{"formula": "amorphous Al2O3 with 7.2×10¹⁴ OH/cm²", "case": "MoCl5 adsorbed on a full inhibitor layer of butylsilane (bound by SiH3(nBu) + H* → SiC4H11* + H2; 2.7 per nm²), 1.11 nm² cell", "xc": "transition-state theory on r²SCAN+rVV10", "remark": "not checked against measurements; one patch of a glass that a learned potential made; the slab has a lower form; with estimated vibrations", "Arrhenius activation energy of molecular desorption (400 °C) [eV]": 0.95, "log10 of the prefactor of molecular desorption in s⁻¹ (400 °C)": 18.6, "log10 of the rate constant of molecular desorption in s⁻¹ (250 °C)": 9.4, "log10 of the rate constant of molecular desorption in s⁻¹ (400 °C)": 11.4, "log10 of the rate constant of molecular desorption in s⁻¹ (550 °C)": 12.7}
{"formula": "gas-phase ion-pair formation e⁻ + Mo(NtBu)Cl → Mo(NtBu)⁺ + Cl⁻ + e⁻", "xc": "B2GP-PLYP-D3(BJ)//ωB97X-D3(BJ)", "remark": "not checked against measurements; spin-contaminated", "thermochemical threshold energy at 0 K [eV]": 7.55}
{"formula": "amorphous In-Ga-Zn oxide (In:Ga:Zn = 2:1:1)", "case": "In atom (bonded to 5 O; 3.14 Å from the defect) at interstitial H (charge -1; as a hydroxyl; nearest metals Ga at 2.4 Å, Zn at 2.6 Å, Ga at 2.6 Å, Ga at 2.6 Å and In at 2.9 Å)", "xc": "DFT (r2SCAN)", "remark": "such values missed their lab check, which had only other elements; a learned potential made the glass; the structure isn't a minimum in HSE06; metals trap two of the electrons, and in HSE06 such forms are almost never as stable as charge +1; includes a lasting rearrangement of the glass", "quadrupole coupling C_Q of ¹¹⁵In [MHz]": -154, "field-gradient asymmetry η": 0.51}
{"formula": "free pair of neutral magnesium and tellurium atoms", "case": "lowest electronic state found, classical scattering by the repulsive part of the potential, Te striking Mg at rest, by laboratory energy", "xc": "scalar-relativistic r²SCAN", "remark": "not checked against measurements; the basis may hold a barely bound electron too tightly", "nuclear stopping cross section (at 18750 eV) [eV Å²]": 2740}
{"formula": "SiCl3N(CH3)2(a) → SiCl2N(CH3)2(a) + Cl(a) on the Si-terminated (10-12) face of NbSi2", "xc": "optB88-vdW//rev-vdW-DF2", "remark": "the same calculation in rev-vdW-DF2 missed its lab check", "activation barrier from the adsorbed reactant [eV]": 0.62, "energy of the transition state relative to the gas-phase reactant [eV]": -0.22}
{"formula": "Ta(NtBu)(NEt2)3 adsorbed on Ru(0001), with a quarter layer of O in hcp hollows (2×2)", "case": "coverage 0.57 per nm², intact", "xc": "vdW-DF2", "remark": "not checked against measurements", "adsorption energy (negative if bound) [eV]": -1.45}
{"formula": "reaction W((CH3)3CN)2* → W(CH3C(CH2)(CH3)N)((CH3)3CN)* + H* on W(110)", "xc": "harmonic transition-state theory on optB88-vdW//rev-vdW-DF2", "remark": "the same calculation in rev-vdW-DF2 missed its lab check on barriers", "log10 of the forward rate constant in s⁻¹ (200 °C)": 3.1, "log10 of the forward rate constant in s⁻¹ (300 °C)": 4.5, "log10 of the forward rate constant in s⁻¹ (400 °C)": 5.6}
{"formula": "gaseous SiOBr", "case": "name: bromooxosilicon", "xc": "ωB97X-D3(BJ)", "Si-O distance [Å]": 1.519, "Si-Br distance [Å]": 2.214, "Br-Si-O angle [degrees]": 125}
{"formula": "amorphous SiBCN with 8% H (modelled as Si28B24N54C8H10)", "case": "reaction Si-N + NH3 → Si-NH2 + H-N of one molecule with one Si-N bond, at one 1.71 Å bond picked for a low transition state, with the attacked Si bonded to 2 N and 1 C, and the leaving N to 3 Si at angles of 112° and 114° to the bond, with the molecule beside it, before it reacts", "xc": "r²SCAN+rVV10", "remark": "the glass is a bond-switching model", "Bader charge of the attacked Si [e]": 2.98, "Bader charge of the leaving N [e]": -2.30, "Bader charge of the molecule's N [e]": -1.49, "Bader charge of the transferred H [e]": 0.44}
{"formula": "the gas-phase dissociative electron attachment e⁻ + RuCp(allyl)(CO) → RuCp(allyl)⁻ + CO", "xc": "r²SCAN-D4//ωB97X-D3(BJ)", "remark": "not checked against measurements", "thermochemical threshold energy at 0 K [eV]": 1.66}
{"formula": "amorphous InGaZnO4", "case": "O atom (bonded to 1 In, 1 Ga and 1 Zn at 1.88 to 2.13 Å), defect-free, quenched sample 8", "xc": "LAK on r²SCAN geometries", "remark": "such values missed their lab check; a learned potential made the glass", "quadrupole coupling C_Q of ¹⁷O [MHz]": 3.08}
{"formula": "MoC", "sg": "P-6m2", "case": "copper diffusing by the vacancy mechanism, on Mo's site, paired with a vacancy of Mo", "xc": "RPBE on r²SCAN geometries", "remark": "not checked against measurements", "solute-vacancy binding energy (positive if they attract) [eV]": 0.53}
{"formula": "otherwise H-terminated Si(001)-(2×1)", "case": "reaction C2H4(g) → C2H4* (addition to dangling bonds; one C atom bonds to each site) at the two atoms of one dimer (bare Si and bare Si), 2.36 nm² cell", "xc": "transition-state theory on rev-vdW-DF2//r²SCAN+rVV10", "remark": "r2SCAN+rVV10 missed its lab check on barriers", "log10 of the rate constant of crossing the barrier in s⁻¹ (from the adsorbed state, 1000 °C)": 11.9}
{"formula": "an adatom of Al on free-standing monolayer 2H-MoTe2", "xc": "hybrid DFT (HSE06)", "remark": "not checked against measurements", "formation energy when neutral (from fcc Al) [eV]": 2.08}
{"formula": "Pca2₁ Hf0.5Zr0.5O2 with 6.25% Ga on cation sites, compensated by vacancies on 1.56% of O sites", "case": "(001) film at -1% biaxial strain, one quasi-random Hf15Zr15Ga2O63 cell, single domain, axis 1 the long one and 3 along the polarization as counted from fluorite", "xc": "r²SCAN+rVV10", "clamped-ion piezoelectric constant e33 [C/m²]": 0.60, "internal-strain part of the piezoelectric constant e33 [C/m²]": -1.46, "clamped-ion elastic constant C33 [GPa]": 454}
{"formula": "bixbyite In2O3", "case": "oxygen interstitial, charge +1, spin 1/2, about C1 symmetry, nucleus: In with 6 O at 2.08 to 2.26 Å, 2.18 Å from the atom with the most spin", "xc": "hybrid DFT (HSE06)", "remark": "the isotropic part lacks core polarization", "isotropic ¹¹⁵In hyperfine coupling a [MHz]": -37.0, "axial ¹¹⁵In hyperfine coupling b (A∥ = a + 2b) [MHz]": -1.02}
{"formula": "Si3N4", "case": "N primary knock-on atom (PKA), β-Si3N4 structure, on a threefold axis, bonded to 3 Si, 182-atom cell at 0 K, kicked about 3° off [11-20], 22° from pointing at a bonded neighbour, on a line that passes 0.2 Å from the N atom 4.8 Å ahead, one trajectory after a recoil of 32.6 eV", "xc": "DFT (r2SCAN)", "remark": "not checked against measurements", "energy stored in the relaxed damage [eV]": 9.69}
{"formula": "M-phase (P21/c) Hf0.5Zr0.5O2 (111) film with 5 layers of metal ions and vacuum on both sides", "case": "Hf and Zr in alternate planes, with 4 × (O replaced by NH) on each face per 49 Å² cell", "xc": "r²SCAN+rVV10", "remark": "not checked against measurements; sensitive to the arrangement of H", "spacing between cation layers 1 and 2 (counted from the face with the higher vacuum level) [Å]": 2.787, "spacing between cation layers 2 and 3 (counted from the face with the higher vacuum level) [Å]": 2.825, "spacing between cation layers 3 and 4 (counted from the face with the higher vacuum level) [Å]": 2.825, "spacing between cation layers 4 and 5 (counted from the face with the higher vacuum level) [Å]": 2.787}
{"formula": "amorphous HfO2 with 6.7×10¹⁴ OH/cm²", "case": "reaction O-H* + HfCp(NMe2)3 → O-Hf(C5H5)(NMe2)2* + HNMe2 (HfCp(NMe2)3 = (cyclopentadienyl)tris(dimethylamido)hafnium) at a full inhibitor layer of butanoic acid (bound by nPrCOOH + OH* → C4H7O2* + H2O; 5.0 per nm²), 1.19 nm² cell, gas at 10 Pa", "xc": "transition-state theory on HSE06-D3(BJ)//r²SCAN+rVV10", "remark": "not checked against measurements; from a constrained structure, not a true saddle; one patch of a glass that a learned potential made; with estimated vibrations", "log10 of the rate constant of the reaction from the adsorbed state in s⁻¹ (250 °C)": -77.6}
{"formula": "SiHF3 adsorbed on Si-terminated C49-TiSi2(021) (axes a < c < b)", "xc": "rev-vdW-DF2", "longest F-Si bond length within the adsorbate [Å]": 1.59, "Si-H bond length within the adsorbate [Å]": 1.47}
{"formula": "gaseous AlH(SH)", "case": "name: hydrido(sulfanyl)aluminium", "xc": "ωB97X-D3(BJ)", "zero-point energy [eV]": 0.416}
{"formula": "clean GaN(11-20)", "case": "neutral C atom on N's site, 1.14 nm² cell", "xc": "r²SCAN+rVV10", "Bader charge of the C atom (in the top atomic layer) [e]": -1.24, "Bader charge of the C atom (in the second atomic layer) [e]": -1.49, "Bader charge of the C atom (in the third atomic layer) [e]": -1.50, "Bader charge of the C atom (in the fourth atomic layer) [e]": -1.50, "Bader charge of the C atom (in the fifth atomic layer) [e]": -1.50}
{"formula": "gas-phase reaction NbCl5 → NbCl4 + Cl", "xc": "r²SCAN-D4//PBE0-D3(BJ)", "remark": "not checked against measurements", "reaction enthalpy at 298 K [kJ/mol]": 304.2}
{"formula": "Cl-covered Si(001)-2×1", "case": "neutral As atom on Si's site, 2.36 nm² cell", "xc": "rev-vdW-DF2//r²SCAN+rVV10", "remark": "r2SCAN+rVV10 missed its lab check", "segregation energy from the ninth atomic layer to the sixth atomic layer (negative if favourable) [eV]": 0.01, "segregation energy from the ninth atomic layer to the top atomic layer, with that site's Cl gone to the gas as ½ Cl2 (negative if favourable) [eV]": 0.74}